When a pair made of substitutional magnesium on the hafnium site and substitutional lanthanum on the hafnium site in HfO$_{2}$ (space group Pca2$_{1}$) (q = 0, S = 1/2, approximately C1 symmetry) is calculated with HSE (remark: the electron may be partly the host's own), the N↑ − N↓ summed over all Hf atoms is -0.03 electrons, the N↑ − N↓ summed over all La atoms is 0.00 electrons, the N↑ − N↓ summed over all Mg atoms is 0.00 electrons and the N↑ − N↓ summed over all O atoms is 1.03 electrons.